Q: What does r2SCAN give for In2Ta3Te6 (R32, no. 155) (lattice parameters set to Ta3In2Se6 values) (remark: doubtful: a control may not isolate what it is meant to, or may not be quite as described)?
A: The mean density of states in a window of roughly ±0.4 eV centred on EF is 0.439 states/eV per atom.

Q: What does PBEsol give for HfCa3Sr3O8 (C2/m, no. 12) (-2% [001] uniaxial strain) (remark: doubtful)?
A: The direction-averaged hole mass mh (harmonic mean) is 1.084 m₀.

Task: estimate the PBEsol result for TaZr2C2 (C2/c, no. 15).
Answer: formation energy -0.78 eV per atom

Task: estimate the PET-OMat-S (machine-learned potential) result for MnFe2PtNi2 (C2/m).
Answer: wavenumber of the lowest-lying optical phonon at the Brillouin zone centre (negative if imaginary) 117.7 cm-1

Task: estimate the r2SCAN result for sodium hexafluorotantalate (P4_2/mcm, no. 132) (under +4.5% shear between [001] and [110]) (remark: doubtful).
Answer: me* 6.47 m₀

Q: What does PBEsol give for AlCo2Mo (Fm-3m, no. 225)?
A: The bulk modulus K is 218 GPa.

Q: What does HSE06 give for BiOF (R-3m) (on the lattice of HoOF)?
A: The elastic modulus C33 is 292.4 GPa, the elastic modulus C44 is 39.63 GPa, the ν (Hill average) is 0.406, the polycrystalline longitudinal sound velocity is 5.216 km s⁻¹, the transverse elastic wave velocity in the polycrystal is 2.073 km s⁻¹ and the Debye temperature (elastic) is 296.2 K.

Task: estimate the G0W0+BSE result for SnCaC2O6 (R-3, no. 148) ((0001) in-plane biaxial strain of +3%).
Answer: binding energy E_bind of the lowest momentum-direct exciton 1.047 eV, lowest optically allowed excitonic transition energy 5.307 eV and refractive index at λ = 589 nm from the Bethe–Salpeter equation 1.915

Task: estimate the r2SCAN result for Al8PAs3Sb4 (C2, no. 5) (+0.75% [010] uniaxial strain).
Answer: distance from antimony to the furthest atom in its first coordination sphere 2.676 Å and average lateral strain -0.236 %

Q: What does r2SCAN give for ZnCdMgSe3 (P6_3mc, no. 186) (at 6 gigapascals)?
A: The direction-averaged hole mass mh (harmonic mean) is 0.512 m₀.

Experimentally, Cu2HgSnSe4 (I-42m) has a band gap of 0.17 eV (tetragonal).
Task: estimate the HSE06 result for stannite Cu2HgSnSe4 (I-42m).
Answer: calculated E_gap 0.32 eV

Q: What does optB88-vdW give for TaMoN (P4/nmm) (remark: doubtful: it includes the strain energy of another functional's geometry)?
A: The formation energy is -1.04 eV per atom.